{"formula": "Ga8Si48Te7 (01-12)", "sg": "R3m", "xc": "r²SCAN+D4", "remark": "may be polar", "specific surface energy [J/m^2]": 1.23}
{"formula": "Y2CdSe4", "sg": "Pnma", "case": "(201) surface", "xc": "r²SCAN+rVV10", "remark": "may be polar", "specific surface energy [J/m^2]": 0.78}
{"formula": "alpha-Sr2GeN2 (110)", "xc": "r2SCAN meta-GGA", "specific surface energy [J/m^2]": 0.67}
{"formula": "ZnBe4Se4S (001)", "sg": "P21", "xc": "r²SCAN+rVV10", "specific surface energy [J/m^2]": 0.62}
{"formula": "Sr3IrO6 (011)", "sg": "P21/c", "xc": "r2SCAN meta-GGA", "specific surface energy [J/m^2]": 1.08}
{"formula": "Sc4SnO", "sg": "C2/c", "case": "(310) surface", "xc": "r2SCAN meta-GGA", "specific surface energy [J/m^2]": 1.32}
{"formula": "VNiRh (110)", "sg": "Imm2", "xc": "r2SCAN meta-GGA", "specific surface energy [J/m^2]": 2.31}
{"formula": "FeGa5", "sg": "I4/mcm", "case": "(100) surface", "xc": "r2SCAN meta-GGA", "specific surface energy [J/m^2]": 0.94}
{"formula": "Y4In2Se7 (110)", "sg": "C2/m", "xc": "r²SCAN+rVV10", "specific surface energy [J/m^2]": 0.73}
{"formula": "RbNa2BiTe3", "sg": "P213", "case": "(201) surface", "xc": "r²SCAN+rVV10", "specific surface energy [J/m^2]": 0.37}
{"formula": "Ag3F4 (10-11)", "sg": "R-3m", "xc": "r²SCAN+rVV10", "remark": "perhaps lowered by a distortion", "specific surface energy [J/m^2]": 0.51}
{"formula": "TaFeCo (110)", "sg": "Imma", "xc": "r2SCAN meta-GGA", "specific surface energy [J/m^2]": 2.91}
{"formula": "BaW6O12 (10-11)", "sg": "R-3", "xc": "r2SCAN meta-GGA", "specific surface energy [J/m^2]": 0.81}
{"formula": "Ba3Pt7Ag8 (10-10)", "sg": "P-62m", "xc": "r2SCAN meta-GGA", "specific surface energy [J/m^2]": 1.08}
{"formula": "CuBe2P2N5 (151)", "sg": "C2221", "xc": "r2SCAN meta-GGA", "remark": "may be polar", "specific surface energy [J/m^2]": 1.88}
{"formula": "Mg8MoSn7Sb16", "sg": "P-4", "case": "(112) surface", "xc": "r²SCAN+rVV10", "specific surface energy [J/m^2]": 0.63}
{"formula": "Sc3C2Cl (0001)", "sg": "P-3m1", "xc": "r²SCAN+rVV10", "specific surface energy [J/m^2]": 0.76}
{"formula": "NaCa3AlAs2Se2 (001)", "sg": "P21/c", "xc": "r²SCAN+rVV10", "specific surface energy [J/m^2]": 0.54}
{"formula": "TbNiRhAs2", "sg": "P4/nmm", "case": "(112) surface, no spin", "xc": "r2SCAN meta-GGA", "specific surface energy [J/m^2]": 1.00}
{"formula": "MnPd7", "sg": "Fm-3m", "case": "(110) surface", "xc": "r2SCAN meta-GGA", "specific surface energy [J/m^2]": 1.78}
{"formula": "beryllium silicon nitride (001)", "sg": "P-4m2", "xc": "r2SCAN meta-GGA", "specific surface energy [J/m^2]": 2.90}
{"formula": "ScHf5Pd16Si7", "sg": "Pmm2", "case": "(100) surface", "xc": "r2SCAN meta-GGA", "specific surface energy [J/m^2]": 1.71}
{"formula": "Ba5V3O12F (0001)", "sg": "P63/m", "xc": "r2SCAN meta-GGA", "specific surface energy [J/m^2]": 0.49}
{"formula": "Mn2Ga5 (110)", "sg": "P4/mbm", "xc": "r2SCAN meta-GGA", "specific surface energy [J/m^2]": 1.08}